Ru solute at the Σ5(210)[001] STGB in bcc W, area per solute atom of 0.90 nm²
functional: RPBE
remark: the same calculation in r2SCAN missed its lab check
segregation energy from a substitutional site in bulk W (negative if bound) (most stable site): -1.38 eV